When thermal ALD of NiSi on Ni/Si-terminated NiSi(010) (axes b < a < c) from Ni(CH2CHCH2)Cp, then SiHCl3, then H2 (doses: 10 Pa for 2 s then 100 Pa for 10 s then 100 Pa for 10 s, with 5 s purges) is calculated with a mean-field microkinetic model on RPBE//rev-vdW-DF2 (worse than guessing on published processes) (remark: this model missed its lab check; growth from the precursor alone may be false; the precursor already loosens a ligand as it lands; the model has no sink for the precursor's carbon, so any that stays limits growth; some by-products' volatility is assumed; saturation is unsure, as dense layers rebuild the surface; unlimited, CVD-like growth from an endless supply of gas, off the film's composition, with solid C favoured), the net Ni growth per cycle (400 °C) is 4.2 atoms/nm² and the net Si growth per cycle (400 °C) is 0.18 atoms/nm².
When the reaction In(CH3)3(g) → In(CH3)2* + CH3* (dissociative adsorption; In(CH3)2 goes to the P atom and CH3 to the In atom) at two bonded surface atoms (bare In and bare P) on bare InP(110) (A_cell = 1.47 nm²) is calculated with transition-state theory on RPBE//r²SCAN+rVV10 (remark: r2SCAN+rVV10 missed its lab check on barriers; a barrierless path may exist; a lower path may exist; other bonds change too), the log10 of the rate of crossing the barrier in s⁻¹ (from the gas at 1 Torr, per free site, 550 °C) is -1.8 and the log10 of the rate of crossing the barrier in s⁻¹ (from the gas at 1 Torr, per free site, 700 °C) is -1.4.
When the etch step (*Ge)2(*GeF)SiF → the surface without it + SiF2(g) (SiF2 leaving, with its neighbour's F) on Si0.5Ge0.5(100)-(2×1), with one F on each dimer atom (at a site where one Si atom starts bonded to F at 1.59, Ge at 2.38, Ge at 2.39, Ge at 2.46 Å, 1.22 nm² cell) is calculated with RPBE//r²SCAN+rVV10 (remark: r2SCAN+rVV10 missed its lab check on desorption; for the first to leave a perfect terrace; one random arrangement of the alloy), the reaction energy (to the separated products) is 1.63 eV.
When the reaction Ir(EtCp)(chd)* → Ir(cyclo[CH2CHCHCHCHCH])(EtCp)* + H* on Ir(211) precovered with 7.7 CO per nm² (1.82 nm² cell, chd: 1,3-cyclohexadiene) is calculated with rev-vdW-DF2 (remark: this method missed its lab check on clean surfaces' barriers), the energy of the transition state relative to the gas-phase reactant is -1.94 eV.
When Ti on Zr's site next to interstitial O in monoclinic ZrO2 (space group P21/c) (charge +1, spin 1/2, about C1 symmetry, nucleus: Zr with 8 O at 2.10 to 2.37 Å, 2.2 Å from the atom with the most spin) is calculated with HSE06 hybrid DFT (remark: the isotropic part is numerically unsure by about 3 MHz; the isotropic part lacks core polarization), the isotropic ⁹¹Zr hyperfine coupling a is 9.44 MHz.
We ran r2SCAN meta-GGA on an In atom (bonded to 5 O; 2.64 Å from the defect) at interstitial H (charge +1; as a hydroxyl; nearest metals Ga at 2.4 Å, In at 2.6 Å, In at 2.7 Å, Zn at 2.8 Å and In at 3.0 Å) in amorphous In-Ga-Zn oxide (In:Ga:Zn = 3:1:1) (remark: not checked against measurements; a learned potential made the glass; without the cell's charged background, about 0.2 eV higher per unit of positive charge; with the core hole its sign may differ) and found that its initial-state In 1s binding-energy shift (relative to its element's mean in the defect-free film) is 0.25 eV and its initial-state In 1s binding-energy shift (relative to the same atom without the defect) is -0.07 eV.
We ran HSE06 hybrid DFT on Zn adatom on free-standing monolayer 2H-MoS2 (remark: such sites, shapes and spins missed their lab check) and found that its height of the Zn atom above the sheet's outer atomic plane (charge 0) is 3.46 Å and its Bader charge of the Zn atom (charge 0) is 0.04 e.
When a complex of Zn on the Al site and Ca on the Al site in alpha-alumina (space group R-3c) (ground-state structure at each charge state q) is calculated with HSE06 hybrid DFT (remark: not checked against measurements), the lowest principal value of the elastic dipole (positive if it expands the crystal) (charge 0) is 24.5 eV, the middle principal value of the elastic dipole (positive if it expands the crystal) (charge 0) is 27.8 eV and the highest principal value of the elastic dipole (positive if it expands the crystal) (charge 0) is 37.2 eV.
We ran optB86b-vdW on r²SCAN geometries on Mn migration by the interstitial mechanism in Ti3SiC2 (space group P63/mmc) and found that its magnetic moment of Mn (at the transition state) is 2.46 μB.
When vanadium on the La site in hexagonal lanthanum oxide (space group P-3m1) (spin magnetic moments of 3 and 4 μB in charge states -1 and -2, respectively, metastable in charge state -1) is calculated with HISS (remark: it has rearranged away from the named sites), the mass-weighted displacement ΔQ between the charge states (-1/-2) is 2.95 amu^½ Å and the largest displacement of an atom between the charge states (-1/-2) is 0.27 Å.
We ran HSE06//r²SCAN+rVV10 on a single Pt adatom on monolayer h-BN under 3% of biaxial tension (remark: the same calculation in r2SCAN+rVV10 missed its lab check on barriers) and found that its hopping diffusion barrier in the easiest direction is 0.727 eV.
When SiHCl3(ads) → SiCl3(ads) + H(ads) on CoSi2(111) (Si termination, Si precoverage 16.1 nm⁻²) (slab cell with a surface area of 1.12 nm²) is calculated with r²SCAN+rVV10//rev-vdW-DF2 (remark: the same calculation in rev-vdW-DF2 missed its lab check on clean surfaces' barriers), the activation barrier from the adsorbed reactant is 0.62 eV, the energy of the transition state relative to the gas-phase reactant is 0.25 eV and the energy of the transition state less that on the clean surface, both relative to the gas is 0.12 eV.
We ran HSE06 on r²SCAN geometries on an O atom (bonded to 1 In and 2 Ga at 1.85 to 2.25 Å) in amorphous ternary oxide containing indium and gallium in a mole ratio of 1 to 1 (defect-free quenched configuration #6) (remark: such values missed their lab check; a learned potential made the glass) and found that its quadrupole coupling C_Q of ¹⁷O is 5.25 MHz.
We ran r2SCAN meta-GGA on Hf0.5Zr0.5O2 (polar orthorhombic Pca2₁) doped with Y on 12.5% of the cation sublattice and charge-balanced by vacancies on 3.12% of O sites ((111) epitaxial film, biaxial strain of 0%, alloy modelled by one Hf14Zr14Y4O62 SQS, spatially uniform switching by oxygen transit through the metal planes, via Pbcm) (remark: the same calculation in r2SCAN+rVV10 missed its lab check; real films switch at far lower fields) and found that its intrinsic coercive field from the path's steepest slope (forward) is 23.5 MV/cm and its intrinsic coercive field from the path's steepest slope (backward) is 28.6 MV/cm.
We ran r2SCAN meta-GGA on an O atom (bonded to 2 In and 1 Zn; 3.79 Å from the defect) at two interstitial H from a split H2 (charge 0; as one H on metal and a hydroxyl; the metals nearest to either H are Zn at 1.7 Å, Zn at 1.8 Å, Zn at 2.2 Å, In at 2.6 Å and In at 2.8 Å) in amorphous In-Ga-Zn oxide (In:Ga:Zn = 2:1:3) (remark: such values missed their lab check; a learned potential made the glass; the sign means little, as η is near 1) and found that its quadrupole coupling C_Q of ¹⁷O is 4.67 MHz and its field-gradient asymmetry η is 0.94.
When a complex of W on the Hf site and Si on the Hf site in monoclinic hafnium oxide (spin magnetic moments of 1 and 2 μB in charge states -1 and -2, respectively, metastable in charge state -2) is calculated with HISS (remark: may be a broken-symmetry spin state; the host also self-traps holes; such values missed their lab check), the emission width at 0 K (hole capture at charge -2) is 0.64 eV.
We ran r2SCAN meta-GGA on an O atom (bonded to 3 Ga; 2.73 Å from the defect) at an O vacancy holding one H (charge -1; as H on metal; the missing O was bonded to 3 Ga; nearest metals Ga at 2.0 Å, Ga at 2.0 Å, Ga at 2.6 Å, Ga at 2.7 Å and Ga at 3.0 Å) in amorphous Ga2O3 (remark: such values missed their lab check; a learned potential made the glass; metals trap two of the electrons) and found that its quadrupole coupling C_Q of ¹⁷O is 5.44 MHz and its field-gradient asymmetry η is 0.35.
We ran GGA-PBEsol on In_4 on NH-terminated TiN(111), NH filling every site of the next N layer (prior to any reaction with the substrate) (remark: the same calculation in r2SCAN+rVV10 missed its lab check; an idealized termination) and found that its energy of the heaped or upright form less the flat-lying form is -0.22 eV.
We ran r²SCAN+rVV10 on a top Sc atom (originally bonded to 5 F) carrying 1 acnac (the surface has 1 F fewer; acnac = 4-iminopent-2-en-2-olate) on ScF3(100) at its fivefold site (1.62 nm² cell) (remark: includes a rearrangement of the surface) and found that its Bader charge of the Sc atom is 2.26 e, its total Bader charge of the ligands is -0.59 e, its outward displacement of the Sc atom is -0.05 Å, its length of the Sc atom's shortest bond to the surface is 1.98 Å and its number of the Sc atom's remaining bonds to the surface is 5.
We ran transition-state theory with Eckart tunneling on PW6B95-D3(BJ)//ωB97X-D3(BJ) on the gas-phase reaction between AlH(CH3)2 and atomic Br yielding AlH(CH2)(CH3) and HBr by abstraction (remark: the pair may be trapped as a complex) and found that its log10 of the rate constant in cm³ molecule⁻¹ s⁻¹ (100 °C, high-pressure limit) is -15.6, its log10 of the rate constant in cm³ molecule⁻¹ s⁻¹ (200 °C, high-pressure limit) is -14.6, its log10 of the rate constant in cm³ molecule⁻¹ s⁻¹ (300 °C, high-pressure limit) is -13.8 and its log10 of the rate constant in cm³ molecule⁻¹ s⁻¹ (400 °C, high-pressure limit) is -13.3.
When oxidation of the Ge-H bond of GeH(SiH3)2-H (SiGe cluster model) by H2O2(aq) with HCl(aq) (one-step oxidation mechanism, with 3 additional explicit waters, etchant as a preformed complex at 1 M) is calculated with LC-ωPBE-D3(BJ)/SMD//B3LYP-D4 (remark: this method missed its lab check; B3LYP-D4 and ωB97M-V disagree, so the saddle may be misplaced; ωB97M-V's barriers for Ge and SiGe are far above those from measured etch rates), the Gibbs energy barrier at 25 °C (largest rise from the reactants or any minimum reached first) is 149.6 kJ/mol and the log10 of the Eyring rate per bond in s⁻¹ (25 °C, 1 mol/L of preassociated etchant) is -13.4.
We ran r²SCAN+rVV10//rev-vdW-DF2 on the reaction RuOF4* → RuF4* + O* on Ru(0001) precovered with 13.8 Al per nm² (1.02 nm² cell) (remark: the same calculation in rev-vdW-DF2 missed its lab check on clean surfaces' barriers; an adsorbed state may be short-lived; it may split as it lands; no saddle, as the path falls straight to the products; further bonds break past the saddle; the top lies below the separated reactants or products) and found that its energy of the proposed path's top above the adsorbed reactant is -0.16 eV.
We ran r²SCAN+rVV10 on the reaction O-H* + SnMe(NMe2)3 → O-SnMe(NMe2)2* + HNMe2 (first ligand exchange) on α-cristobalite SiO2(101) surface with 4.9 single silanol groups/nm² (A_cell = 1.63 nm²) (remark: not checked against measurements) and found that its adsorption energy before reaction (negative if bound) is -1.35 eV, its reaction energy (from the separated reactants to the separated products) is -1.40 eV, its reaction energy (from the separated reactants to the separated products, at the best site found) is -1.48 eV, its reaction energy (from the separated reactants to the adsorbed products, before desorption) is -2.03 eV and its desorption energy of the gaseous product is 0.63 eV.
When an O atom (bonded to 3 Ga at 1.86 to 1.89 Å) in amorphous ternary oxide containing indium and gallium in a mole ratio of 1 to 5 (defect-free quenched configuration #4) is calculated with r2SCAN meta-GGA (remark: such values missed their lab check; a learned potential made the glass), the quadrupole coupling C_Q of ¹⁷O is 5.56 MHz and the field-gradient asymmetry η is 0.50.